Computed values

## Q³ α-cristobalite SiO2(101) surface (4.9 SiOH nm⁻²), band of the Si-O stretch of OH bonded to Hf and Si (one mode per cell) at the reacting site after the step O-H* + HfI4 → O-HfI3* + HI, in-plane cell area of 1.6 nm²
HSE06-D3(BJ) results
remark: the product may have lower forms
average length of the stretching bonds: 1.677 Å

## bare silicon (001) surface with a 2×1 reconstruction, band of the Si-Ge stretch of GeH3 bonded to Si (mixed with the motion of the slab's own bonds; one mode per cell) at the reacting site after the step GeH4(g) → GeH3* + H* (at the two atoms of one dimer (bare Si and bare Sn)), in-plane cell area of 2.4 nm²
r2SCAN+rVV10 results
remark: the product may have lower forms
average length of the stretching bonds: 2.373 Å
Cartesian spring constant between the bonded atoms along the internuclear axis: 8.5 eV/Å²

## β-Si3N4(0001) with NH2 and NH coverages of 6.0 and 6.0 nm⁻², band of the antisymmetric N-H stretch of weakly hydrogen-bonded NH2 bonded to Si (5 modes per cell) at the reacting site before the step N-MoF5* + N2H4 → N-MoF4(NHNH2)* + HF (earlier: MoF6 binds at N-H and loses F as HF; one surface proton had also moved), in-plane cell area of 1.5 nm²
r2SCAN+rVV10 results
average length of the stretching bonds: 1.010 Å
Cartesian spring constant between the bonded atoms along the internuclear axis: 42.2 eV/Å²
hydrogen-bonding distance H···F/N: 2.38 Å

## hydroxylated (-111) surface of monoclinic HfO2 with 2.3 terminal OH/nm² and 2.3 bridging OH/nm², band of the symmetric C-O stretch of O bonded to C and Hf (mixed with the C-C stretch of C bonded to C and two O; one mode per cell) at the reacting site after the step OH* + CF3COOH → O2CCF3* + H2O, in-plane cell area of 1.3 nm²
rev-vdW-DF2 results
remark: the product may have lower forms
average length of the stretching bonds: 1.267 Å

## a-InGaZnO4 surface at a coverage of 6.9 OH/nm², band of the O-H stretch of OH bonded to Ga and Mo (one mode per cell) at the reacting site before the step O-MoO2Cl* + H2O → O-MoO2(OH)* + HCl (earlier: MoO2Cl2 binds at O-H and loses Cl as HCl), in-plane cell area of 1.2 nm²
DFT-PBEsol results
remark: one small patch, and a learned potential made the glass
average length of the stretching bonds: 0.972 Å

## Mo(110) with no preadsorbed species, band of the antisymmetric W-F stretch of F bonded to Mo and W (the higher in wavenumber of 2 such; one mode per cell) at the reacting site before the step WF4* → WF3* + F* (earlier: WF6 dissociates at its bond to F, then the fragment gives F to the face), in-plane cell area of 1.1 nm²
rev-vdW-DF2 results
average length of the stretching bonds: 1.972 Å